DFT results

Calculations on LaCoRuP2 [I-4m2, No. 119] with r²SCAN yield an ε″ (interband, 3 eV) of 9.8 and an ε″ (interband, 5 eV) of 9.5.